Calculated properties

Cr2O3 [Pn-3m] by r2SCAN+U → formation enthalpy -1.92 eV atom⁻¹ [experiment: Cr2O3 (R-3c): formation enthalpy -1140 kJ/mol]